Computed values

r2SCAN+rVV10 run on CdSrCs₂I₆ (101) surface (P2₁/c) finished: γ_surf = 0.21 J m⁻²
r2SCAN+U run on CuFeF6 (R32), (01-12) surface finished: γ_surf = 0.95 J m⁻²
r2SCAN+rVV10 run on nickel fluoride (221) surface (Pbcn) finished: γ_surf = 0.97 J m⁻²
r2SCAN run on LiBe₂H₁₁B₂ (100) surface (I4̄) finished: γ_surf = 0.09 J m⁻²
r2SCAN+U run on triclinic nickel metavanadate (110) surface finished: γ_surf = 0.56 J m⁻²
r2SCAN+rVV10 run on In₄Sb₃As (210) surface (P4̄3m) finished: γ_surf = 0.70 J m⁻²
r2SCAN+rVV10 run on carbon monoxide (100) surface (Pnma) finished: γ_surf = 0.05 J m⁻²
r2SCAN+rVV10 run on MnNaAs (001) surface (P4/nmm) finished: γ_surf = 0.38 J m⁻²
r2SCAN run on TlLiGe₇ (311) surface (P4̄3m) finished: γ_surf = 0.70 J m⁻²
r2SCAN run on Co₃Mn₂Ge (0001) surface (R3̄m) finished: γ_surf = 1.75 J m⁻²
r2SCAN run on WFe4B2P (I4/mcm), (110) surface finished: γ_surf = 2.28 J m⁻²
PBEsol run on SnZn₂Co (112) surface (P4₂/mnm), spin-restricted finished: γ_surf = 1.19 J m⁻²
r2SCAN run on Co2FeAl (P4/mmm), (110) surface finished: γ_surf = 2.43 J m⁻²
r2SCAN run on AlFeNaH₆ (221) surface (F4̄3m), spin-restricted (remark: perhaps lowered by a distortion) finished: γ_surf = 0.57 J m⁻²
r2SCAN run on LiB₂H₇ (102) surface (P4₁22) finished: γ_surf = 0.08 J m⁻²
r2SCAN run on Ru₃Mn₂Zr (101̄1) surface (P3̄m1) finished: γ_surf = 1.98 J m⁻²
r2SCAN run on Sn₄Pd₃CoFeTi₄ (103) surface (P4₂mc) finished: γ_surf = 1.62 J m⁻²
r2SCAN+rVV10 run on SnZnCdSb₂Te (0001) surface (P3m1) finished: γ_surf = 0.43 J m⁻²
r2SCAN run on Mn₂Ba₃As₂Te₂ (105) surface (I4/mmm) finished: γ_surf = 0.57 J m⁻²
r2SCAN run on LiK₂RbGe₂Si₂ (010) surface (Pnma) finished: γ_surf = 0.36 J m⁻²
r2SCAN+rVV10 run on NiAs-type vanadium monotelluride (101̄0) surface (P6₃/mmc) finished: γ_surf = 1.04 J m⁻²
r2SCAN run on SrFe5P3 (Cmcm), (021) surface finished: γ_surf = 1.44 J m⁻²
r2SCAN run on CaF2-type platinum dialuminide (211) surface finished: γ_surf = 1.63 J m⁻²
r2SCAN run on BeNiW (102) surface (Pnma), spin-restricted finished: γ_surf = 3.39 J m⁻²